CCHO/Ru(0001) by rev-vdW-DF2 -> shortest bond from adsorbate C to surface Ru 2.00 Å, shortest bond from adsorbate O to surface Ru 2.08 Å, C-C bond length within the adsorbate 1.45 Å, C-H bond length within the adsorbate 1.10 Å, C-O bond length within the adsorbate 1.33 Å